Simulation summary

Hf$_{2}$TiSi$_{3}$C$_{6}$ (P31m) by SevenNet-0 (machine-learned potential) → aggregate shear-wave velocity V$_{S}$ 3.266 km s⁻¹, Debye temperature (elastic) 471.4 K
Cd$_{2}$Zn$_{2}$SiGeS$_{8}$ (C2/m) by DFT-PBE → aggregate shear-wave velocity V$_{S}$ 2.379 km s⁻¹, Debye temperature (elastic) 291.5 K
YSc$_{3}$Pt$_{4}$Bi$_{4}$ (P-43m) by DFT-r2SCAN → aggregate shear-wave velocity V$_{S}$ 2.085 km s⁻¹, Debye temperature (elastic) 242.8 K
HfZrTi$_{2}$Si$_{4}$Ge$_{4}$ (P2) by PET-OMat-S (machine-learned potential) → aggregate shear-wave velocity V$_{S}$ 3.549 km s⁻¹, Debye temperature (elastic) 460.8 K
Cd$_{2}$ZnHgTe$_{4}$ (Cm) by DFT-r2SCAN → aggregate shear-wave velocity V$_{S}$ 1.606 km s⁻¹, Debye temperature (elastic) 166.3 K
ordered InP$_{0.5}$Sb$_{0.5}$ (Pmn2$_{1}$) by PET-OMat-S+D3(BJ) (machine-learned potential) → aggregate shear-wave velocity V$_{S}$ 2.193 km s⁻¹, Debye temperature (elastic) 234.3 K
Zn$_{4}$SeS$_{2}$Te (Amm2) by Stillinger-Weber (force field) → aggregate shear-wave velocity V$_{S}$ 2.707 km s⁻¹, Debye temperature (elastic) 317.7 K
Al$_{5}$SbPAs$_{3}$ (Cm) by GFN1-xTB (tight binding) → aggregate shear-wave velocity V$_{S}$ 2.695 km s⁻¹, Debye temperature (elastic) 319.9 K